Computed values

LAK run on Ru2NiAl2 (space group I4mm) (remark: doubtful: it includes the strain energy of another functional's geometry) finished: ΔHf = -0.5 eV atom⁻¹
WC run on SrO (space group P63/mmc) finished: calculated E_gap = 2.9 eV [measured: SrO (phase not stated): band gap 5.7 eV (indirect, approximate)]